DFT results

1. hexagonal Ta5NbN6 (P-62m): PBEsol DOS within ~0.4 eV of EF 0.113 states/eV per atom
2. orthorhombic SrMnCO2 (Pmmm), +1% uniaxial strain along [100]: PBEsol DOS within ~0.4 eV of EF 0.393 states/eV per atom, highest spin magnetic moment among all atomic sites 1.918 μ_B, strain energy 1.011 meV/atom, stress along the uniaxial loading direction (positive for tension) 2.949 GPa
3. monoclinic IrPt3Ni4Si8 (Pm), -0.8% uniaxial strain along [100]: SCAN DOS within ~0.4 eV of EF 0.251 states/eV per atom
4. monoclinic Si2CGe (Pm), -0.75% biaxial strain in the (001) plane: PBE DOS within ~0.4 eV of EF 0.117 states/eV per atom, strain energy 1.548 meV/atom, mean biaxial stress (tension positive) -2.107 GPa
5. W2GeSi3 (I41md): PBE (remark: doubtful) DOS within ~0.4 eV of EF 0.155 states/eV per atom
6. hexagonal KCoNiIn9 (P-6m2), +1.2% biaxial strain in the (10-10) plane: TPSS (remark: doubtful: the k-mesh, or the interpolation on it, may be too coarse) DOS within ~0.4 eV of EF 0.332 states/eV per atom
7. orthorhombic Ta2MoSe8 (Cmmm): r²SCAN+rVV10 DOS within ~0.4 eV of EF 0.551 states/eV per atom
8. trigonal GeSi7C7Sn (P3m1): r2SCAN DOS within ~0.4 eV of EF 0.125 states/eV per atom
9. monoclinic TaRuS4 (P2_1/c), at 15 GPa: r2SCAN DOS within ~0.4 eV of EF 0.392 states/eV per atom
10. monoclinic NiPt5GeSi5 (Pm): AM05 DOS within ~0.4 eV of EF 0.236 states/eV per atom
11. tetragonal Sr3HfNb2O9 (P4/mmm): LDA DOS within ~0.4 eV of EF 0.166 states/eV per atom
12. trigonal MoReS4 (P-3m1), at 2 GPa: LDA (remark: doubtful) DOS within ~0.4 eV of EF 0.444 states/eV per atom
13. simple cubic Sn, at 0.5 GPa: MS2 DOS within ~0.4 eV of EF 0.547 states/eV per atom
14. cubic Pd3Al7 (Im-3m): LAK DOS within ~0.4 eV of EF 0.217 states/eV per atom
15. orthorhombic Nb2Mo2Ge3Si5 (Amm2): AM05 DOS within ~0.4 eV of EF 0.293 states/eV per atom
16. monoclinic HfNbSi2O8 (P2), -1.2% uniaxial strain along [100]: PBE (remark: doubtful: the average over energy may be far from the value at the Fermi level itself, and can even change the other way) DOS within ~0.4 eV of EF 0.309 states/eV per atom
17. trigonal NbW3S7Se (P3m1), +0.8% uniaxial strain along [11-20]: rev-vdW-DF2 DOS within ~0.4 eV of EF 0.209 states/eV per atom, strain energy 0.691 meV/atom, stress along the uniaxial loading direction (positive for tension) 1.594 GPa
18. Ni2Ge (Pnma), -2.25% biaxial strain in the (001) plane, other dimensions held: WC DOS within ~0.4 eV of EF 0.476 states/eV per atom
19. monoclinic Ta4NbW3C4 (Pm): r2SCAN DOS within ~0.4 eV of EF 0.351 states/eV per atom
20. monoclinic As2I2F11 (C2): r²SCAN+D3(BJ) DOS within ~0.4 eV of EF 0.138 states/eV per atom
21. monoclinic Pd3Ni5Si8 (Cm), +3% uniaxial strain along [001]: r²SCAN+rVV10 DOS within ~0.4 eV of EF 0.307 states/eV per atom
22. monoclinic NbW3S5Se3 (Pm), +2.25% biaxial strain in the (001) plane: PBE+D3(BJ) (remark: doubtful) DOS within ~0.4 eV of EF 0.253 states/eV per atom
23. trigonal HfCrO2 (P321): PBEsol DOS within ~0.4 eV of EF 0.444 states/eV per atom, spin polarization near EF 66.69 %
24. hexagonal LaFe3Si2 (P6/mmm): PBE DOS within ~0.4 eV of EF 0.930 states/eV per atom, highest spin magnetic moment among all atomic sites 1.583 μ_B